- SrCaSTe in No. 160: revTPSS computed band-gap energy 1.56 eV
- Mg2ZrTiS6 in R3: optB86b-vdW computed band-gap energy 1.07 eV
- TiOsP in No. 189, under biaxial strain of -3% in the (101̄0) plane: rSCAN (remark: doubtful: the average over energy may be far from the value at the Fermi level itself, and can even change the other way) DOS within ~0.2 eV of EF 0.651 states/eV per atom
- NbW₃ in No. 10: LDA DOS within ~0.2 eV of EF 0.389 states/eV per atom, average band velocity magnitude at EF 7.907 10⁵ m/s
- Sr₂TiSnO₆ in No. 124: MACE-MPA-0 (machine-learned potential) ΔEf -2.82 eV/atom
- Heusler MnCo₂Sb in No. 225: LDA net spin moment 1.40 μB per atom
- In₄TeSe₂S in No. 156, -3.6% [11̄00] uniaxial strain, lateral dimensions fixed: PBEsol+D3 (remark: doubtful: the gap is so narrow that the bands may be crossed or inverted) computed minimum direct band gap 0.037 eV
- HfNCl in R-3m: MACE-MPA-0+D3(BJ) (machine-learned potential) volume per atom 16.9 Å^3/atom